DFT results

1. Ga1 Ru1 (P4/mmm), neutral missing gallium atom, under -1.5% of biaxial strain in the (001) plane, 32-atom cell, Ga-rich: SOGGA11 (remark: doubtful: it includes the strain energy of another functional's geometry) formation energy 2.43 eV